Compound	Space group	System	Method	Remark	Lowest optical phonon at the zone centre (negative if imaginary) [cm⁻¹]
NbAg4	I4/m	-1% biaxial strain in the (001) plane	HSE	-	114.9
Y2ScRh3Ni3In3	Imm2	+1% biaxial strain in the (010) plane	PET-OMAD-S (machine-learned potential)	-	56.37
MnFe2Ga	Fm-3m	-	HSE	not the ground state; doubtful	-106.2
B2 FeSi	-	-1% biaxial strain in the (110) plane	LDA	-	318.7